First-principles data

tetragonal ThCoB4 (P4/mmm, #123) / r²SCAN / spin polarisation of the current, negative for the minority spin: 0.0 %
cubic LiCo2O4 (Fd-3m, #227) / r²SCAN / spin polarisation of the current, negative for the minority spin: -100 %
trigonal Th2IrCl2 (P-3m1, #164) / r2SCAN+rVV10 / spin polarisation of the current, negative for the minority spin: 0.0 %
tetragonal LaRhSi (P4/nmm, #129) / r2SCAN+rVV10 / spin polarisation of the current, negative for the minority spin: 35 %
orthorhombic YRhPtSi (Cmcm, #63) / r²SCAN / spin polarisation of the current, negative for the minority spin: 0.0 %
ZrH (Pm-3) / r²SCAN / spin polarisation of the current, negative for the minority spin: 0.0 %
CoNi (R-3m) / r²SCAN / spin polarisation of the current, negative for the minority spin: 30 %
tetragonal LaNi2Ga2 (I4/mmm, #139) / r²SCAN / spin polarisation of the current, negative for the minority spin: 0.0 %